DFT results

mBEEF predicts that α-GeTe (R3m) (-0.8% biaxial strain in the (10-10) plane) has a strain-induced change in total energy of 0.483 meV per atom and a direction-averaged in-plane stress σ_ip (positive for tension) of -0.619 GPa. BEEF-vdW predicts that GeBi4Te7 (P-3m1) (+4.5% shear strain between [1-100] and [0001]) has a strain-induced change in total energy of 3.657 meV per atom and a stress in shear of 0.745 GPa. LC-ωPBE predicts that Ge2Sn3 (R3m) (+3% biaxial strain in the (0001) plane) has a strain-induced change in total energy of 27.40 meV per atom and a direction-averaged in-plane stress σ_ip (positive for tension) of 4.950 GPa. r²SCAN+rVV10 gives AlSiS (R-3m) ((0001) plane strained biaxially by +1.5%) a strain-induced change in total energy of 4.723 meV per atom and a direction-averaged in-plane stress σ_ip (positive for tension) of 2.346 GPa.